Computed values

* TiAl [P4/mmm], randomly placed Al vacancies, 2.9 per 100 lattice sites, or 6% of the Al sites: DFT (PBEsol) density of states at the Fermi level 0.94 states/(eV atom)
* tetragonal (P42/nmc) HfO2 with Ca on 3.12% of the cation sites and compensating vacancies on 1.56% of the O sites, clamped to the polar phase's (001) plane at -1% biaxial strain, in its own lowest orientation, one quasi-random Hf31CaO63 cell: r2SCAN meta-GGA (remark: not checked against measurements; the tetragonal cell is distorted, and is tetragonal only on average) mean optical permittivity 4.66
* one manganese atom on an unsupported 1T-phase SnS2 monolayer with one sulfur vacancy on the upper side: r2SCAN+rVV10 (remark: not checked against measurements; assumes that the spin changes freely; a lower state that displaces an atom of the sheet isn't counted) barrier to pass through the sheet from its deepest site 1.97 eV
* SiC [F-43m], recoiling C atom, bonded to 4 Si, 184-atom cell at 0 K, kicked about 3° off [110], 33° from pointing at a bonded neighbour, on a line that passes 0.2 Å from the C atom 3.1 Å ahead: r2SCAN molecular dynamics greatest kinetic energy of any other atom (after a recoil of 11.9 eV) 2.3 eV, greatest kinetic energy of any other atom (after a recoil of 14.3 eV) 2.7 eV, greatest kinetic energy of any other atom (after a recoil of 17.2 eV) 3.1 eV, greatest kinetic energy of any other atom (after a recoil of 20.6 eV) 3.6 eV, greatest kinetic energy of any other atom (after a recoil of 22.6 eV) 4.5 eV, greatest kinetic energy of any other atom (after a recoil of 24.8 eV) 4.1 eV